DFT results

| formula | functional | remark | harmonic free energy of adsorption at 10 Pa (200 °C) [eV] | harmonic free energy of adsorption at 10 Pa (300 °C) [eV] | harmonic free energy of adsorption at 10 Pa (400 °C) [eV] |
|---|---|---|---|---|---|
| MoCl5 adsorbed on Si-terminated tetragonal MoSi2(112) | rev-vdW-DF2 | this method missed its lab check on binding energies; some starts fell apart, so it may be short-lived | -2.03 | -1.74 | -1.45 |
| BH₂OH on the (110) surface of molybdenum | r2SCAN+rVV10//rev-vdW-DF2 | the same calculation in rev-vdW-DF2 missed its lab check on binding energies | -1.13 | -0.86 | -0.60 |